DFT results

formula	symmetry	system	theory	remark	result
MgCd3Hf4N8	C2	on the lattice of MgZn3Hf4N8	RS-DDH	-	theoretical lowest direct bandgap 3.404 eV
Pb2SnS3	Immm	started as Immm	DFT-LDA	-	V/N 24.2 Å^3/atom
trigonal Zn2HgSeTe2	P3m1	-	PET-OMat-S (machine-learned potential)	-	Voigt–Reuss–Hill shear modulus 17.83 GPa; aggregate Young's modulus Y (VRH) 46.71 GPa; elastic stiffness coefficient c11 66.16 GPa; elastic stiffness coefficient c12 27.61 GPa; elastic stiffness coefficient c13 25.48 GPa; elastic stiffness coefficient c33 80.15 GPa
monoclinic C7H6As2	P21	cell parameters taken from C7H6P2	r2SCAN+rVV10	-	electron effective mass 2.10 mₑ
ScSb	P63/mmc	started as NiAs type	vdW-DF2	-	theoretical bandgap energy 0.00 eV
triclinic Ge20H46N2O2Zn2	P-1	-	rVV10	-	directional harmonic mean hole mass ⟨1/m_h*⟩⁻¹ 1.395 mₑ; Voigt–Reuss–Hill shear modulus 3.73 GPa; aggregate Young's modulus Y (VRH) 9.87 GPa; Hill-averaged Poisson ratio 0.324
Cs2PdF3Cl	Amm2	-	DFT (PBEsol)	-	V/N 25.6 Å^3/atom
C11H7N	P21	-	DFT-LDA	-	directional harmonic mean hole mass ⟨1/m_h*⟩⁻¹ 2.741 mₑ
ScInO3	Pmn21	on the lattice of YScO3	TPSS	-	theoretical lowest direct bandgap 2.171 eV
rhombohedral ZrMg2GeO6	R3	-	RS-DDH	-	theoretical lowest direct bandgap 6.783 eV
trigonal Co6USc3Ge2	P3m1	-	HISS	-	mean density of states in a window of roughly ±0.4 eV centred on E_F 0.482 states/eV per atom
tetragonal Y4La4Ba	I4/mmm	-	DFT (PBEsol)	without LO-TO splitting	highest optical phonon frequency at Γ 116 cm⁻¹
monoclinic ordered InP0.375Sb0.625	Cm	Cm configuration, 29% heteroatomic pairs	r2SCAN50	-	theoretical bandgap energy 2.25 eV
ScNi3B2	P6/mmm	-	PET-OMat-S (machine-learned potential)	-	Voigt–Reuss–Hill shear modulus 108.5 GPa; aggregate Young's modulus Y (VRH) 276.7 GPa; elastic stiffness coefficient c11 335.4 GPa; elastic stiffness coefficient c12 121.1 GPa; elastic stiffness coefficient c13 147.5 GPa; elastic stiffness coefficient c33 342.5 GPa
Pb2RuBiO6	Fm-3m	-	HSE06 hybrid DFT	-	theoretical bandgap energy 0.78 eV
rhombohedral Pb3GeSe4	R-3m	cell parameters taken from Pb3SnSe4	HSE06 hybrid DFT	-	average nearest-neighbor distance 3.044 Å; average distance from the Ge site to its 6 nearest neighbors 2.932 Å
orthorhombic NiPdCo2Pt4	Amm2	-	r2SCAN meta-GGA	-	V/N 13.9 Å^3/atom
IrMoO5	Amm2	-	DFT (PBEsol)	-	V/N 12.9 Å^3/atom
orthorhombic ordered Li0.5Na0.5AlSe2	Fmm2	-	DFT (PBEsol)	-	V/N 24.6 Å^3/atom
trigonal NiCuAl4Ru6	P3m1	-	r2SCAN meta-GGA	-	ρ_calc 8.547 g/cm^3; average nearest-neighbor distance 2.556 Å; lattice parameter a 2.732 Å; c 25.14 Å; average distance from the Al site to its 12 nearest neighbors 2.703 Å
monoclinic Cr5CsSe8	C2/m	-	r2SCAN meta-GGA	-	distance from chromium to the closest atom in its first coordination shell 2.483 Å; maximum first-shell bond length around chromium 2.664 Å
monoclinic GaBr2	C2/m	under 6 GPa pressure	DFT-LDA	-	electron effective mass 0.27 mₑ
rhombohedral CoFe3Ir4Sr8	R3m	cell parameters taken from Sr8Ir4CoPt3	DFT-LDA	-	magnetic moment 0.58 Bohr magnetons per atom
trigonal ordered ZrSe1.6Te0.4	P3m1	-	rMS-RPBEl	-	theoretical bandgap energy 0.00 eV